Simulation summary

Compound  Case  Theory  Remark  Result
cleavage of HCOOH* into HCOO* and H* on the (111) face of rhodium predosed with 2.5 Me-amd per square nanometre  1.57 nm² cell, Me-amd: N,N'-dimethylacetamidinate  RPBE//rev-vdW-DF2  -  energy barrier for the surface reaction from the adsorbed initial state 0.77 eV; reverse reaction barrier with respect to separately adsorbed products 0.82 eV
RuAl(110), Al/Ru-terminated: cyclo[CH$_2$CH$_2$CH$_2$CH$_2$CH]* → cyclo[CH$_2$CH$_2$CH$_2$CHCH]* + H*  -  optB88-vdW//rev-vdW-DF2  the same calculation in rev-vdW-DF2 missed its lab check  energy barrier for the surface reaction from the adsorbed initial state 0.09 eV
surface step SiCl$_3$OC(CH$_3$)(CHC(CH$_3$)(O))* → acac* + SiCl$_3$* on the Ni/Si-terminated NiSi(010) surface (axes b < a < c)  acac: acetylacetonate  r²SCAN+rVV10//rev-vdW-DF2  the same calculation in rev-vdW-DF2 missed its lab check; a lower, chelated state may have been missed; the path may rise further; only an estimate, as no saddle converged  energy barrier for the surface reaction from the adsorbed initial state 0.48 eV
dissociation of adsorbed BH into adsorbed B and H on Ir(100)  -  RPBE//rev-vdW-DF2  the saddle is mainly another motion than the bond's breaking  energy barrier for the surface reaction from the adsorbed initial state 0.26 eV
dissociation of adsorbed NH$_3$ to adsorbed NH$_2$ and H on Mo(321) with 1.8 preadsorbed acetylacetonate ligands per nm²  1.67 nm² cell, acac: acetylacetonate  optB88-vdW//rev-vdW-DF2  the same calculation in rev-vdW-DF2 missed its lab check on clean surfaces' barriers; the layer has a lower arrangement that the search missed  energy barrier for the surface reaction from the adsorbed initial state 0.71 eV; reverse reaction barrier with respect to separately adsorbed products 1.96 eV
reaction TiBr* → Ti* + Br* on Al-terminated Al$_3$Ti(110) precovered with 5.7 Al(CH$_3$) per nm²  lateral cell area: 1.4 nm²  rev-vdW-DF2  this method missed its lab check on clean surfaces' barriers; the layer rearranges into a lower form than its reference; the layer has a lower arrangement that the search missed; the barrier may be too high, as the path starts above the reactants' lowest state; the saddle has no imaginary mode on a rigid slab; counts from the reactant's rearranged layer; the top may be too high, as its layer is in a higher form than the reactant's; the search may have missed a lower arrangement of the layer  energy barrier for the surface reaction from the adsorbed initial state 1.42 eV
CH$_2$C(a) → CH$_2$(a) + C(a), CoSi$_2$(110), Co/Si termination  -  r²SCAN+rVV10//rev-vdW-DF2  the same calculation in rev-vdW-DF2 missed its lab check  energy barrier for the surface reaction from the adsorbed initial state 1.51 eV
reaction Ru(CH2CHCHCH2)(PhEt)* → Ru(CH2CHCHCH)(PhEt)* + H* on Ru(0001) precovered with 7.5 NH per nm²  1.59 nm² cell, PhEt: ethylbenzene  r²SCAN+rVV10//rev-vdW-DF2  the same calculation in rev-vdW-DF2 missed its lab check on clean surfaces' barriers; an adsorbate's ring lies on the surface, and has nearly left its metal; the layer has a lower arrangement that the search missed; the barrier may be far too high, as the path may not begin at the reactant's lowest pose  energy barrier for the surface reaction from the adsorbed initial state 1.19 eV
the reaction cyclo[C(CH3)N(CH3)SiN(CH3)]* → SiN(C(CH3)(NCH3))(CH3)* on Ni(111)  -  r²SCAN+rVV10//rev-vdW-DF2  the same calculation in rev-vdW-DF2 missed its lab check  energy barrier for the surface reaction from the adsorbed initial state 0.41 eV
reaction Zr(N(CH3)2)3(Cp)* → Zr(N(CH3)2)3* + (Cp)* on Si-terminated ZrSi2(021) (axes c < a < b)  -  optB88-vdW//rev-vdW-DF2  the same calculation in rev-vdW-DF2 missed its lab check; the path may rise further; only an estimate, as no saddle converged  energy barrier for the surface reaction from the adsorbed initial state 1.01 eV; transition-state energy relative to the gas-phase reactant -0.48 eV
elementary reaction cyclo[CH(SiI$_3$)CHCHCHCH]_ads → cyclo[CH(SiI$_2$)CHCHCHCH]_ads + I_ads over Si/Ti-terminated C54-type TiSi$_2$(131) (axis setting a < b < c)  -  rev-vdW-DF2  this method missed its lab check; close to its periodic image, so may depend on the cell's size; it probably has a faster way to split  energy barrier for the surface reaction from the adsorbed initial state 0.09 eV; transition-state energy relative to the gas-phase reactant -2.30 eV
dissociation of adsorbed CH$_3$CCH$_2$ into adsorbed CH$_2$CCH$_2$ and H on the Hf/N-terminated HfN(100) surface  -  r²SCAN+rVV10//rev-vdW-DF2  the same calculation in rev-vdW-DF2 missed its lab check  energy barrier for the surface reaction from the adsorbed initial state 0.77 eV
the reaction Al(N(CH3)2)(Cp)* → Al(N(CH3)2)* + (Cp)* on Al/Cu-terminated θ-CuAl2(101)  -  optB88-vdW//rev-vdW-DF2  the same calculation in rev-vdW-DF2 missed its lab check  energy barrier for the surface reaction from the adsorbed initial state 0.49 eV
Ni(CH$_2$CHCH$_2$)$_2$* dissociation to Ni(CH$_2$CHCH$_2$)* and CH$_2$CHCH$_2$* on the Si-terminated NiSi$_2$(111) surface at a precoverage of 5.2 I nm⁻²  lateral cell area: 1.15 nm²  r²SCAN+rVV10//rev-vdW-DF2  the same calculation in rev-vdW-DF2 missed its lab check on clean surfaces' barriers  energy barrier for the surface reaction from the adsorbed initial state 0.27 eV; transition-state energy relative to the gas-phase reactant -1.80 eV; coverage-induced shift of the transition-state energy from its clean-surface value, both relative to the gas phase 1.23 eV
reaction Pt(CH3)3(Cp)* → Pt(CH2)(CH3)2(Cp)* + H* on Si-terminated PtSi(011) (axes b < a < c) precovered with 3.8 CH3 per nm²  lateral cell area: 1.58 nm²  rev-vdW-DF2  this method missed its lab check on clean surfaces' barriers  energy barrier for the surface reaction from the adsorbed initial state 2.10 eV; transition-state energy relative to the gas-phase reactant 0.53 eV
SiH(CH$_3$)$_3$* → Si(CH$_3$)$_3$* + H* on Pt(111)  -  optB88-vdW//rev-vdW-DF2  the same calculation in rev-vdW-DF2 missed its lab check; the path may rise further; it probably has a faster way to split; only an estimate, as no saddle converged  energy barrier for the surface reaction from the adsorbed initial state 0.54 eV; transition-state energy relative to the gas-phase reactant -0.09 eV
dissociation of adsorbed SiHCl$_3$ into adsorbed SiHCl$_2$ and Cl on CO-precovered Co/Si-terminated CoSi(100) (3.4 CO/nm²)  lateral cell area: 1.17 nm²  optB88-vdW//rev-vdW-DF2  the same calculation in rev-vdW-DF2 missed its lab check on clean surfaces' barriers; an adsorbed state may be short-lived; only an estimate, as no saddle converged  energy barrier for the surface reaction from the adsorbed initial state 0.31 eV
formation of Al(N(CH$_3$)$_2$)Cl* and Cl* from Al(N(CH$_3$)$_2$)Cl$_2$* on the NiAl(100) surface terminated by aluminum  -  RPBE//rev-vdW-DF2  -  energy barrier for the surface reaction from the adsorbed initial state 0.23 eV; transition-state energy relative to the gas-phase reactant -1.63 eV
reaction AlCpI2* → AlCpI* + I* on Al/Rh-terminated RhAl(110)  -  optB88-vdW//rev-vdW-DF2  the same calculation in rev-vdW-DF2 missed its lab check; an adsorbate's ring lies on the surface, and has nearly left its metal  energy barrier for the surface reaction from the adsorbed initial state 0.11 eV
the reaction cyclo[C(CHCH2)CHCHCHCH]* → cyclo[C(CCH2)CHCHCHCH]* + H* on Ru/Si-terminated CsCl-type RuSi(110) precovered with 14.4 Si per nm²  0.97 nm² cell  optB88-vdW//rev-vdW-DF2  the same calculation in rev-vdW-DF2 missed its lab check on clean surfaces' barriers; the surface itself rearranges; the layer rearranges into a higher form than its reference, and a lower one may exist; the barrier may be too high, as the path starts above the reactants' lowest state  energy barrier for the surface reaction from the adsorbed initial state 1.72 eV
reaction AlCpCl* → AlCl* + (Cp)* on Al-terminated Ni2Al3(10-11)  -  r²SCAN+rVV10//rev-vdW-DF2  the same calculation in rev-vdW-DF2 missed its lab check; the saddle has no imaginary mode on a rigid slab  energy barrier for the surface reaction from the adsorbed initial state 0.53 eV
the reaction SiBr2I* → SiBr2* + I* on Sc/Si-terminated ScSi(010) (axes c < a < b)  -  optB88-vdW//rev-vdW-DF2  the same calculation in rev-vdW-DF2 missed its lab check; the saddle is mainly another motion than the bond's breaking; further bonds break past the saddle  energy barrier for the surface reaction from the adsorbed initial state 0.08 eV
dissociation of adsorbed CH$_3$CH into adsorbed CH$_2$CH and H on the Si/Ti-terminated Ti$_5$Si$_3$(0001) surface  -  rev-vdW-DF2  this method missed its lab check; the program warned about an electronic state  energy barrier for the surface reaction from the adsorbed initial state 0.82 eV
the reaction Mo(C6H6)* → Mo* + C6H6* on Mo/Si-terminated tetragonal MoSi2(110)  -  optB88-vdW//rev-vdW-DF2  the same calculation in rev-vdW-DF2 missed its lab check  energy barrier for the surface reaction from the adsorbed initial state 1.82 eV
reaction H2* → 2 H* on Si-terminated IrSi(011) (axes b < a < c) precovered with 15.3 Si per nm²  lateral cell area: 1.57 nm²  optB88-vdW//rev-vdW-DF2  the same calculation in rev-vdW-DF2 missed its lab check on clean surfaces' barriers; a stray imaginary mode, so a lower structure may lie near; the layer is metastable  energy barrier for the surface reaction from the adsorbed initial state 0.60 eV
the reaction CCCCC* → CCC* + C2* on Al/Cu-terminated η2-CuAl(001) (axes b < c < a)  -  optB88-vdW//rev-vdW-DF2  the same calculation in rev-vdW-DF2 missed its lab check; the barrier may be far too high, as the path may not begin at the reactant's lowest pose  energy barrier for the surface reaction from the adsorbed initial state 1.85 eV
reaction Ni(CH$_2$CHCH$_2$)$_2$* → Ni(CH$_2$CHCH$_2$)(CH$_2$CCH$_2$)* + H* on Ni-terminated δ-Ni$_2$Si(100) (axes b < a < c) precovered with 8.6 SiCl per nm²  lateral cell area: 1.05 nm²  rev-vdW-DF2  this method missed its lab check on clean surfaces' barriers; the layer has a lower arrangement that the search missed; the surface itself rearranges; the layer rearranges into a higher form than its reference, and a lower one may exist; the barrier may be too low, as DFT didn't follow the whole path  energy barrier for the surface reaction from the adsorbed initial state 4.65 eV; transition-state energy relative to the gas-phase reactant 4.17 eV